Simulation summary

K3Cu3As2 (R-3m) / r²SCAN / net moment 0.00 μB/atom
Cu2BeF6 (Pnma) / PBEsol / net moment 0.00 μB/atom
CaV2O6 (C2/m) / r²SCAN / net moment 0.00 μB/atom
MoZnGa4 (I4/mmm) / r²SCAN / net moment 0.00 μB/atom
ZrCoH3 (Cmcm) / r²SCAN / net moment 0.00 μB/atom
SnTaN3 (Cc) / r²SCAN / net moment 0.00 μB/atom
Ca2Tl8N (P-3m1) / r2SCAN+rVV10 / net moment 0.00 μB/atom
ScNiAsH (P4/nmm) / r²SCAN / net moment 0.00 μB/atom